Calculated properties

[DFT-HSE06] MgGa2, (0001)-cut slab, approximately 10 Å thick, with Sn on the outermost Ga sites: workfunction = 4.6 eV
[DFT-PBEsol] YGeS (100) surface (I4/mmm), 7.5 Å thin film: workfunction = 4.7 eV
[r2SCAN+D3(BJ)-ATM] Bi4Sb2SeTe8, neutral Bi vacancy (next to 2 Se and 4 Te) in a sheet, 30-site supercell (remark: doubtful: the cell, or its vacuum, may be too small for this result): workfunction = 5.4 eV
[DFT-r2SCAN] Hf6In2N (10-10) surface (P-3m1), 10.8 Å thin film: workfunction = 4.1 eV
[DFT-PBEsol] Pb4SnSe5 (100) surface (Immm), 6.4 Å thin film: workfunction = 4.4 eV
[DFT-HSE06] RhGeTe (Pbca), (010) surface, 9.6 Å film (remark: doubtful): workfunction = 4.6 eV
[HSEsol+SOC] PbSn2Te3 (100) surface (Immm), 6.7 Å thin film (remark: doubtful): workfunction = 4.5 eV
[DFT-PBEsol] V5Mo4 (110) surface (I4/mmm), 12.9 Å thin film: workfunction = 4.8 eV